DFT results

We ran r2SCAN0 on Na2ZrF6 (P312) and found that its theoretical bandgap energy is 10.49 eV. Measurements on AgBr (Fm-3m) find a band gap of 2.6 eV (NaCl structure, 298 K). When rock-salt AgBr (Fm-3m) is calculated with DD-r2SCANH with spin-orbit coupling, the theoretical bandgap energy is 2.54 eV. When Cs3Sn2Br9 (P3m1) is calculated with HSE06, the theoretical bandgap energy is 1.21 eV. When Nb2VAlB8 (P6/mmm) is calculated with r2SCAN, the theoretical bandgap energy is 0.00 eV.